First-principles data

4H-SiC (P63mc), Be on Si's site next to Sc on Si's site, 4H polytype, charge -2, spin 1/2, on the hexagonal site of Si and the quasi-cubic site of Si, about Cs symmetry, nucleus: Si with 4 C at 1.83 to 1.90 Å, 1.83 Å from the atom with the most spin, mean of 2 alike
functional: DD-PBE0 on HSE06 geometries
net spin on the atom (in its Voronoi cell): 0.006 electrons

MoOCl₄* → MoOCl₃* + Cl* on Mo(321) precovered with 10.8 H/nm², 1.11 nm² cell
functional: r2SCAN+rVV10//rev-vdW-DF2
remark: the same calculation in rev-vdW-DF2 missed its lab check on clean surfaces' barriers; any barrier to entering the layer is left out; the top lies below the separated reactants or products
energy of the transition state relative to the gas-phase reactant: -5.82 eV

BF₃ adsorbed at the hydroxylated (111) facet of bixbyite-structured In₂O₃ bearing 3.4 bridging OH groups per nm², coverage 0.56 per nm², intact
functional: HSE06-D3//r2SCAN+rVV10
remark: not checked against measurements
adsorption energy (negative if bound): -2.11 eV

ordered Hf₀.₅Zr₀.₅O₂ (#7), complex of hafnium-site titanium and oxygen-site nitrogen, polar orthorhombic phase, Hf and Zr in alternate (001) planes, charge +3, at a 3-fold site of O, C1 symmetry, local vibrational mode: the only one
functional: r2SCAN meta-GGA
share of the mode's kinetic energy (on the defect's N): 0.60
share of the mode's kinetic energy (on an O 1.44 Å from the defect's N): 0.22
share of the mode's kinetic energy (on an O 1.45 Å from the defect's N): 0.16

Ni₂Al₃ (#164), iodine diffusing interstitially, at rest I takes a site of Al and pushes that atom out, at the highest saddle for diffusion in three dimensions, I next to 6 Ni and 8 Al
functional: r2SCAN meta-GGA
Bader charge of I: -1.07 e
Bader volume of I: 23.7 Å³

SiCH₃ adsorbed on Si-terminated RhSi(011) (MnP type, axes b < a < c) carrying 13.9 preadsorbed F per nm², 1.58 nm² cell
functional: rev-vdW-DF2
remark: this method missed its lab check on clean surfaces; the surface itself rearranges; the layer rearranges into a lower form than its reference; an adsorbed state may be short-lived; the search may have missed a lower arrangement of the layer; may include a further rebuilding of the surface; the layer is metastable
formation energy (against CH4(g), SiH4(g) and H2(g)): -0.09 eV
change in adsorption energy from the clean surface (positive if weaker): 0.45 eV

otherwise clean GaAs(111)A 2×2 surface, reaction AsH2C(CH3)3(g) + CH3* → AsHC(CH3)3* + CH4(g) (exchange with a surface group; the molecule's H atom bonds to the surface group's C atom, and the rest of the molecule stays on the surface) at a surface Ga atom, a neighbouring As bears H, 1.66 nm² cell
functional: ωB97M-V//r2SCAN+rVV10
remark: not checked against measurements
activation barrier (from the adsorbed state): 1.36 eV
transition-state energy (relative to the separated reactants): 0.42 eV
reverse barrier (from the adsorbed products): 1.65 eV

hydroxylated (0001) surface of α-Al₂O₃ at a bridging OH coverage of 15.3 nm⁻², band of the O-H stretch of hydrogen-bonded OH bonded to two Al (the lower in wavenumber of 2 such; one mode per cell) at the reacting site after the step O-SiMe3* + AlMe3 → O-AlMe2* + SiMe4 (earlier: SiMe3(NMe2) binds at O-H and loses NMe2 as HNMe2), 1.4 nm² cell
functional: rev-vdW-DF2
remark: such values missed their lab check in r2SCAN+rVV10; the product may have lower forms
harmonic wavenumber: 3479 cm-1

gaseous CoCl2(OH), name: dichloro(hydroxo)cobalt
functional: G0W0@ωB97X-D3(BJ)//ωB97X-D3(BJ)
remark: not checked against measurements
binding energy of occupied level 1 (counted from the highest, with levels of like energy grouped): 11.4 eV
binding energy of occupied level 2 (counted from the highest, with levels of like energy grouped): 11.5 eV
binding energy of occupied level 3 (counted from the highest, with levels of like energy grouped): 11.8 eV
binding energy of occupied level 4 (counted from the highest, with levels of like energy grouped): 12.0 eV
binding energy of occupied level 5 (counted from the highest, with levels of like energy grouped): 12.1 eV
binding energy of occupied level 6 (counted from the highest, with levels of like energy grouped): 12.3 eV

bare La₂O₃(0001) in its hexagonal polymorph, ordered monolayer of the amine C8H19N (R-NH2 → RNH2*, R = octyl), 4.99 molecules per nm², 2 per cell
functional: BEEF-vdW on rev-vdW-DF2 geometries
remark: this kind of calculation missed its lab check; such changes were mostly too negative
change in work function on coating (the step in the vacuum level, with no band bending): -1.41 eV

amorphous In-Ga-Zn oxide (In:Ga:Zn = 2:1:2), Ga atom (neighbours O at 1.83, 1.86 and 1.96 Å; nearest metal Ga at 2.72 Å; 2.26 Å from the defect) with the most spin in its sphere at an O vacancy holding one H (charge 0; as H on metal; the missing O was bonded to 2 Ga and 1 Zn; nearest metals Ga at 1.7 Å, Zn at 1.9 Å, Ga at 2.3 Å, Zn at 3.0 Å and In at 3.4 Å)
functional: r2SCAN meta-GGA
remark: not checked against measurements; a learned potential made the glass; it may ionize in a larger cell; this method's Ga and In couplings were 30 to 70% too small in two measured radicals; the isotropic part lacks core polarization; this form is never the stable one in HSE06
isotropic ⁶⁹Ga hyperfine coupling: 2911 MHz
principal ⁶⁹Ga hyperfine value (smallest in size): 2841 MHz
principal ⁶⁹Ga hyperfine value (middle in size): 2842 MHz
principal ⁶⁹Ga hyperfine value (largest in size): 3048 MHz

outward O diffusion at W(110), the most weakly bound atom of an adsorbed layer of 5.3 O atoms/nm² (3 per cell), with the others left on the surface, from its most stable site up to 2.15 Å deep to that on the surface
functional: rev-vdW-DF2
remark: not checked against measurements; metastable, as a structure with another adatom moved lies lower; the saddle leads to a state with another adatom moved; not the effective barrier, as the route passes a lower minimum that would trap the atom
energy of the saddle point relative to the starting site (without zero-point energy): 0.03 eV